DFT results

At the r2SCAN+SOC level, a neutral Pd-site vacancy (VPd) (site 1 of 2) in Pd6CuGa (space group P4/mmm, tetragonal) (relative to the pure elements, supercell of 32 atoms) shows an energy of formation of 1.1 eV.

According to HSE12, YGa3Al2(10-10) (space group P-3m1, trigonal) (film thickness 7.8 Å) has a density of electronic states g(E) within roughly 0.2 eV on either side of the Fermi level of 0.269 states/eV per atom.

According to HSE12, a Mg-for-Be substitution (MgBe) (next to 4 Te) in Be2Hg2STe3 (space group Pmm2, orthorhombic) (1 out of 8) has a calculated largest gap near E_F of 1.267 eV and a calculated HOMO-LUMO gap of 1.267 eV.

At the hybrid DFT (HSE06) level, Ni substituting for Ge (site 2 of 2) in TaGe2 (space group P6222) (5.56% Ni) shows a density of electronic states g(E) within roughly 0.4 eV on either side of the Fermi level of 0.254 states/eV per atom.

According to DFT (PBEsol), LaIr2B2C(100) (space group I4/mmm, tetragonal) (film thickness 3.8 Å) has a work function φ of 4.3 eV.

At the rev-vdW-DF2 level, a Zr-for-Mg substitution (ZrMg) in AlB2-type MgB2 (space group P6/mmm, hexagonal) (1 out of 24) (remark: doubtful: it includes the strain energy of another functional's geometry) shows a substitution energy E_sub of -2.5 eV.

According to optB88-vdW, Ta4AlC3 MAX phase has a density of electronic states g(E) within roughly 0.4 eV on either side of the Fermi level of 0.313 states/eV per atom.

At the DFT (r2SCAN) level, Ti2NbAl3 (space group P-3m1, trigonal) shows a lattice constant a of 4.531 Å and a lattice parameter c of 5.503 Å.